DFT results

| crystal | space group | theory | Θ$_{D}$ (elastic) [K] |
|---|---|---|---|
| LiNaPb$_{2}$S$_{3}$ | No. 8 | DFT-PBEsol | 193.8 |